{"formula": "amorphous form of InGaZnO4", "case": "O atom (bonded to 2 In and 2 Ga; 3.30 Å from the defect) at an O vacancy holding one H (charge +1; as H on metal; the missing O was bonded to 1 In, 1 Ga and 2 Zn; nearest metals Ga at 2.0 Å, Zn at 2.2 Å, Zn at 2.4 Å, In at 3.0 Å and Ga at 3.1 Å)", "xc": "DFT-r2SCAN", "remark": "not checked against measurements; a learned potential made the glass; without the cell's charged background, about 0.2 eV higher per unit of positive charge; with the core hole its sign may differ", "initial-state oxygen 1s core-electron binding energy minus its mean value in the film without defects [eV]": 0.02, "initial-state O 1s core-level binding energy shift relative to the same atom in the defect-free structure [eV]": 0.19}
{"formula": "amorphous mixed oxide of indium, gallium and zinc in the atomic proportions 2:1:3", "case": "O atom (bonded to 2 In, 1 Ga and 1 Zn; 3.65 Å from the defect) at interstitial H (charge -1; as a hydroxyl; nearest metals Ga at 2.4 Å, Zn at 2.5 Å, Zn at 2.5 Å, In at 2.5 Å and Zn at 2.6 Å)", "xc": "DFT-r2SCAN", "remark": "not checked against measurements; a learned potential made the glass; it may ionize in a larger cell; metals trap two of the electrons, and in HSE06 such forms are almost never as stable as charge +1; includes a lasting rearrangement of the glass; without the cell's charged background, about 0.2 eV higher per unit of positive charge; with the core hole its sign may differ", "initial-state oxygen 1s core-electron binding energy minus its mean value in the film without defects [eV]": 0.51, "initial-state O 1s core-level binding energy shift relative to the same atom in the defect-free structure [eV]": 0.03}
{"formula": "amorphous mixed oxide of indium, gallium and zinc in the atomic proportions 3:1:2", "case": "O atom (bonded to 3 In; 3.39 Å from the defect) at an O vacancy holding one H (charge -1; as H on metal; the missing O was bonded to 4 In; nearest metals In at 1.9 Å, In at 2.0 Å, In at 2.3 Å, In at 2.3 Å and Ga at 3.5 Å)", "xc": "DFT-r2SCAN", "remark": "not checked against measurements; a learned potential made the glass; metals trap two of the electrons, and in HSE06 such forms are almost never as stable as charge +1; without the cell's charged background, about 0.2 eV higher per unit of positive charge; with the core hole its sign may differ", "initial-state oxygen 1s core-electron binding energy minus its mean value in the film without defects [eV]": -0.14, "initial-state O 1s core-level binding energy shift relative to the same atom in the defect-free structure [eV]": -0.07}
{"formula": "In-Zn-O in the amorphous phase (In:Zn at. ratio 5:1)", "case": "O atom (bonded to 3 In; 2.99 Å from the defect) at interstitial H (charge -1; as H on metal; nearest metals In at 1.9 Å, In at 1.9 Å, Zn at 2.8 Å, Zn at 2.9 Å and In at 3.1 Å)", "xc": "DFT-r2SCAN", "remark": "not checked against measurements; a learned potential made the glass; usually not the lowest form at this charge; includes a lasting rearrangement of the glass; without the cell's charged background, about 0.2 eV higher per unit of positive charge; with the core hole its sign may differ", "initial-state oxygen 1s core-electron binding energy minus its mean value in the film without defects [eV]": -0.15, "initial-state O 1s core-level binding energy shift relative to the same atom in the defect-free structure [eV]": -0.09}
{"formula": "In-Zn-O in the amorphous phase (In:Zn at. ratio 1:1)", "case": "O atom (bonded to 4 Zn; 2.82 Å from the defect) at an O vacancy (charge 0; the missing O was bonded to 1 In and 3 Zn; nearest metals Zn at 1.5 Å, Zn at 1.7 Å, Zn at 1.7 Å, Zn at 2.7 Å and In at 3.0 Å)", "xc": "DFT-r2SCAN", "remark": "not checked against measurements; a learned potential made the glass; it may ionize in a larger cell; includes a lasting rearrangement of the glass; with the core hole its sign may differ", "initial-state oxygen 1s core-electron binding energy minus its mean value in the film without defects [eV]": 0.14, "initial-state O 1s core-level binding energy shift relative to the same atom in the defect-free structure [eV]": 0.13}
{"formula": "In-Zn-O in the amorphous phase (In:Zn at. ratio 1:2)", "case": "O atom (bonded to 3 In and 1 Zn; 3.58 Å from the defect) at interstitial H (charge -1; as a hydroxyl; nearest metals Zn at 2.3 Å, Zn at 2.6 Å, Zn at 2.6 Å, Zn at 2.6 Å and Zn at 2.7 Å)", "xc": "DFT-r2SCAN", "remark": "not checked against measurements; a learned potential made the glass; it may ionize in a larger cell; metals trap two of the electrons, and in HSE06 such forms are almost never as stable as charge +1; without the cell's charged background, about 0.2 eV higher per unit of positive charge; with the core hole its sign may differ", "initial-state oxygen 1s core-electron binding energy minus its mean value in the film without defects [eV]": 0.37, "initial-state O 1s core-level binding energy shift relative to the same atom in the defect-free structure [eV]": 0.26}
{"formula": "amorphous Ga-Zn oxide (Ga:Zn = 1:1)", "case": "O atom (bonded to 1 Ga and 3 Zn; 3.24 Å from the defect) at an O vacancy (charge 0; the missing O was bonded to 2 Ga and 1 Zn; nearest metals Ga at 1.4 Å, Zn at 1.8 Å, Ga at 2.1 Å, Ga at 3.3 Å and Zn at 3.3 Å)", "xc": "DFT-r2SCAN", "remark": "not checked against measurements; a learned potential made the glass; with the core hole its sign may differ", "initial-state oxygen 1s core-electron binding energy minus its mean value in the film without defects [eV]": 0.10, "initial-state O 1s core-level binding energy shift relative to the same atom in the defect-free structure [eV]": -0.09}
{"formula": "amorphous form of Ga2O3", "case": "O atom (bonded to 3 Ga; 3.90 Å from the defect) at interstitial H (charge -1; as a hydroxyl; nearest metals Ga at 2.4 Å, Ga at 2.4 Å, Ga at 2.8 Å, Ga at 3.2 Å and Ga at 3.4 Å)", "xc": "DFT-r2SCAN", "remark": "not checked against measurements; a learned potential made the glass; metals trap two of the electrons, and in HSE06 such forms are almost never as stable as charge +1; includes a lasting rearrangement of the glass; without the cell's charged background, about 0.2 eV higher per unit of positive charge; with the core hole its sign may differ", "initial-state oxygen 1s core-electron binding energy minus its mean value in the film without defects [eV]": -0.38, "initial-state O 1s core-level binding energy shift relative to the same atom in the defect-free structure [eV]": 0.07}